Computed values

[DFT (r2SCAN)] Ta₂WC₃ (P6₃/mmc, #194), NSP calculation: ρ = 14.89 g/cm^3, cohesive energy Ec = 8.20 eV atom⁻¹, DOS(EF) = 0.23 per eV per atom
[r2SCAN+rVV10] YPaBr₈ (Cm, #8): ρ = 4.77 g/cm^3, signed distance to the hull of all other phases (positive above) = 36 meV/atom, cohesive energy Ec = 4.06 eV atom⁻¹